DFT results

We ran RPBE on N-doped Σ5 (001) twist grain boundary in bcc Mo (0.99 nm² per solute atom) (remark: the same calculation in r2SCAN missed its lab check) and found that its segregation energy from an interstitial site in bulk Mo (negative if bound) (most stable site) is -2.43 eV.